crystal	symmetry	system	theory	remark	result	experiment
Ta3Nb2C5	Immm	(010) surface, 6.7 Å film	r2SCAN	-	vacuum work function 3.5 eV	-
monoclinic HfZr7S4	Cm	-	r2SCAN	-	formation energy per atom -1.2 eV atom⁻¹	-
tetragonal MnFe2Al	I4/mmm	silicon at the aluminum position (Si_Al), sublattice concentration 1/8	PBEsol	-	cell parameter a 3.946 angstrom; cell parameter along the c axis 5.601 angstrom; mean dopant-site bond length (CN = 8) 2.370 angstrom; per-atom volume change ΔV/V0 -0.457 %	-
trigonal Mg3HfCo8	P3m1	iridium at the cobalt position (Ir_Co) (site 2 of 4), sublattice concentration 1/24	PBEsol+DMFT	-	max. long-lived d moment (PM state) 0.466 Bohr magnetons; largest instantaneous d-shell magnetic moment 1.480 Bohr magnetons	-
SnO2	Fd-3m	-	HSE06@PBE	-	calculated band gap 3.6 eV	SnO2 (rutile, P42/mnm): band gap = 3.5 eV
rhombohedral RbLaTl2Br6	R3	selenium at the bromine position (Se_Br) (2-fold site), doped with 16.7% selenium	rVV10	-	calculated maximum gap around the Fermi energy 2.167 eV; calculated HOMO-LUMO gap 0.000 eV	-
WSiGe	Amm2	-	WC	-	DOS within ~0.4 eV of EF 0.370 states/eV per atom	-
tetragonal V5Ir4Pt (110)	P4/mmm	t_film = 7.7 Å	vdW-DF3-opt1	-	DOS within ~0.2 eV of EF 1.304 states/eV per atom	-
hexagonal HfCu2 (10-11)	P6/mmm	t_film = 11.2 Å	HSE06	doubtful: it includes the strain energy of another functional's geometry	surface energy 1.7 J/m²	-
TiCoSi	P-62m	Mg substituting for Co, 1 in 9	PBEsol	-	DOS within ~0.4 eV of EF 0.718 states/eV per atom	-
tetragonal CoNi3CuAl5	P4mm	platinum at the nickel position (Pt_Ni) (site 1 of 3), sublattice concentration 1/12	r2SCAN	doubtful: it includes the strain energy of another functional's geometry	energy of substitution -0.6 eV	-
monoclinic MoVPt2Se8	P2	-	MS2	doubtful: it includes the strain energy of another functional's geometry	formation energy per atom -0.5 eV atom⁻¹	-
monoclinic InCl3	C2/m	-	r²SCAN+D3(BJ)	-	K0 17 GPa	-
cubic NbW (111)	Fd-3m	t_film = 14.8 Å	PBEsol+SOC	-	DOS within ~0.2 eV of EF 0.796 states/eV per atom	-
triclinic Ti13Mo13Si2C24	P1	long dopant–dopant distance	HSE06	doubtful: it includes the strain energy of another functional's geometry	pair association energy (negative favors association) -1.589 eV	-
stannite Ag2CdGeSe4 (100)	I-42m	t_film = 14.7 Å	LDA	doubtful: it includes the strain energy of another functional's geometry	surface energy 0.6 J/m²	-